According to PBEsol, the band of the O-H stretch of OH bonded to Ga and In (one mode per cell) at the reacting site before the step O-HfCl3* + H2O → O-HfCl2(OH)* + HCl (earlier: HfCl4 binds at O-H and loses Cl as HCl) on amorphous InGaZnO4 with 6.9 OH/nm² (in-plane cell area of 1.2 nm²) (remark: not checked against measurements; one small patch, and a learned potential made the glass; other bonds also changed, which the equation doesn't show) has an integrated IR absorption intensity per cell, polarised along the surface normal of 9.8 km/mol.
According to r2SCAN+rVV10, the band of the antisymmetric Si-Cl stretch of Cl bonded to Si (the lower in wavenumber of 2 such; one mode per cell) at the reacting site after the step O-H* + SiCl4 → O-SiCl3* + HCl on amorphous SiO2 with 4.1 OH/nm² (in-plane cell area of 1.5 nm²) (remark: not checked against measurements; one small patch, and a learned potential made the glass; the product may have lower forms) has an integrated IR absorption intensity per cell, polarised along the surface normal of 60 km/mol.
At the r2SCAN+rVV10 level, the band of the scissor of CH2 bonded to C and three Ru (one mode per cell) at the reacting site after the step ZnEt2 → ZnEt* + Et* on Ru(0001) with no preadsorbed species (in-plane cell area of 1.0 nm²) (remark: not checked against measurements; the product may have lower forms) shows an integrated IR absorption intensity per cell, polarised along the surface normal of 0.0 km/mol.
At the rev-vdW-DF2 level, the band of the bend of NH bonded to two Si (the highest in wavenumber of 3 such; one mode per cell) at the reacting site before the step N-HfCl3* + NH3 → N-HfCl2(NH2)* + HCl (earlier: HfCl4 binds at N-H and loses Cl as HCl) on β-Si3N4(0001) with surface densities of 6.0 nm⁻² for NH2 and 6.0 nm⁻² for NH (in-plane cell area of 1.5 nm²) (remark: not checked against measurements) shows an integrated IR absorption intensity per cell, polarised along the surface normal of 7.0 km/mol.
At the PBEsol level, the band of the antisymmetric Sn-H stretch of SnH3 bonded to Si (one mode per cell) at the reacting site after the step SnH4(g) → SnH3* + H* (at two bonded surface atoms (bare Si and bare Si)) on otherwise hydrogen-terminated Si(110) surface (in-plane cell area of 1.3 nm²) (remark: not checked against measurements; the product may have lower forms) shows an integrated IR absorption intensity per cell, polarised along the surface normal of 0.0 km/mol.
At the PBEsol level, the band of the antisymmetric Ru-C stretch of CH bonded to two C and Ru (mixed with the skeletal bend at CH bonded to two C and Ru; 2 modes per cell) at the reacting site after the step RuCp2 → Ru(C5H5)* + C5H5* on Al(111) with no preadsorbed species (in-plane cell area of 1.1 nm²) (remark: not checked against measurements; the product may have lower forms) shows an integrated IR absorption intensity per cell, polarised along the surface normal of 0.1 km/mol.
At the rev-vdW-DF2 level, the band of the Hf-O stretch of O bonded to Hf and Si (mixed with the antisymmetric Hf-O stretch of O bonded to three Hf and Si; Si-O stretch of O bonded to three Hf and Si; one mode per cell) at the reacting site after the step O-H* + Si(nPr)Cl3 → O-Si(nPr)Cl2* + HCl on hydroxylated m-HfO2(-111) (2.3 terminal OH and 2.3 μ-OH per nm²) (in-plane cell area of 1.3 nm²) (remark: not checked against measurements; the product may have lower forms) shows an integrated IR absorption intensity per cell, polarised along the surface normal of 21 km/mol.
According to rev-vdW-DF2, the band of the bend of NH bonded to three Ga (12 modes per cell) on GaN(10-10) passivated with one NH2 group on every outermost Ga and one H atom on every outermost N (in-plane cell area of 1.0 nm²) (remark: not checked against measurements) has an integrated IR absorption intensity per cell, polarised along the surface normal of 0.6 km/mol.
According to PBEsol, the band of the Zr-O stretch of OH bonded to Hf and Zr (one mode per cell) at the reacting site after the step O-HfCl3* + H2O → O-HfCl2(OH)* + HCl (earlier: HfCl4 binds at O-H and loses Cl as HCl) on OH-terminated monoclinic ZrO2(-111) (4.5 bridging OH nm⁻²) (in-plane cell area of 1.3 nm²) (remark: not checked against measurements; the product may have lower forms; less sure, as it couples to atoms that were held; rough, from few k-points) has a total in-plane IR intensity per cell (both components added) of 22 km/mol.
According to PBEsol, the band of the bend of OH bonded to two Al (the higher in wavenumber of 2 such; 2 modes per cell) at the reacting site before the step O-SiMe3* + TiCl4 → O-TiCl3* + SiMe3Cl (earlier: SiMe3(NMe2) binds at O-H and loses NMe2 as HNMe2) on hydroxyl-terminated α-Al2O3(0001) (15.3 μ-OH/nm²) (in-plane cell area of 1.4 nm²) (remark: not checked against measurements; rough, from few k-points) has a total in-plane IR intensity per cell (both components added) of 160 km/mol.
At the r2SCAN+rVV10 level, the band of the C-C stretch of CH3 bonded to C (2 modes per cell) at the reacting site after the step ZnEt2 → ZnEt* + Et* on bare Rh(111) (1.0 nm² cell) (remark: not checked against measurements; the product may have lower forms) shows an integrated IR absorption intensity per cell, polarised along the surface normal of 5.1 km/mol.
According to rev-vdW-DF2, the band of the Ge-H stretch of GeH bonded to three Ge (4 modes per cell) at the reacting site after the step Ge-H* + Hf(NMe2)4 → Ge-Hf(NMe2)3* + HNMe2 on Ge(111) with 100% of its topmost atoms present as Ge–H (one H each) (in-plane cell area of 1.2 nm²) (remark: not checked against measurements; the product may have lower forms) has an integrated IR absorption intensity per cell, polarised along the surface normal of 85 km/mol.
According to r2SCAN+rVV10, the band of the antisymmetric Mo-Cl stretch of Cl bonded to Mo (one mode per cell) at the reacting site after the step MoO2Cl2 → MoOCl2* + O* on Pt(111) with no preadsorbed species (in-plane cell area of 1.1 nm²) (remark: not checked against measurements; the product may have lower forms) has an integrated IR absorption intensity per cell, polarised along the surface normal of 0.2 km/mol.
At the PBEsol level, the band of the antisymmetric C-H stretch of CH3 bonded to N (mixed with the C-H stretch of CH3 bonded to Si; the lower in wavenumber of 2 such; 2 modes per cell) at the reacting site after the step SiMe3(NMe2) → SiMe3* + NMe2* on bare (010)-oriented β-Ga2O3 surface (in-plane cell area of 1.4 nm²) (remark: not checked against measurements; the product may have lower forms) shows an integrated IR absorption intensity per cell, polarised along the surface normal of 6.4 km/mol.
According to PBEsol, the band of the scissor of CH2 bonded to C and Zn (one mode per cell) at the reacting site after the step ZnEt2 → ZnEt* + Et* on bare Ir(111) (1.0 nm² cell) (remark: not checked against measurements; the product may have lower forms) has an integrated IR absorption intensity per cell, polarised along the surface normal of 0.4 km/mol.
At the rev-vdW-DF2 level, the band of the antisymmetric Hf-N stretch of N bonded to two C and Hf (mixed with the rock of CH3 bonded to C; one mode per cell) at the reacting site after the step Si-H* + Hf(NEtMe)4 → Si-Hf(NEtMe)3* + HNEtMe on (2×1)-reconstructed Si0.5Ge0.5(100) surface with each dimer atom capped by a single H (in-plane cell area of 1.2 nm²) (remark: not checked against measurements; one random arrangement of the alloy; the product may have lower forms) shows an integrated IR absorption intensity per cell, polarised along the surface normal of 0.0 km/mol.
According to rev-vdW-DF2, the band of the symmetric Mo-C stretch of CH3 bonded to three Mo (one mode per cell) at the reacting site after the step Pt(MeCp)Me3 → Pt(MeCp)Me2* + Me* on bare Mo(110) (1.1 nm² cell) (remark: not checked against measurements; other bonds also changed, which the equation doesn't show; the product may have lower forms) has an integrated IR absorption intensity per cell, polarised along the surface normal of 0.2 km/mol.